Simulation summary

freestanding Ga$_2$O$_3$ membrane with ($\bar{2}$01) faces and 6 cation layers, taken from the β polymorph (C2/m), 12.2 × 3.0 × 5.8 Å cell setting, 2×1 lateral supercell, uptake of 1 H$_2$O per 45 Å² of each surface; LDA on r2SCAN+rVV10 geometries (remark: not checked against measurements); energy relative to the bulk β (C2/m) phase and free H2O at 0 K 119.9 meV per cation